Simulation summary

ClNa$_{3}$O$_{4}$W (space group P4/nmm)
functional: HSE06
theoretical band gap: 6.26 eV

In$_{4}$Te$_{3}$ (space group Pnnm), using the r2SCAN-rVV10 relaxed structure
functional: G₀W₀@r2SCAN
theoretical band gap: 0.57 eV
measured: band gap 0.48 eV (In4Se3 type, orthorhombic, direct)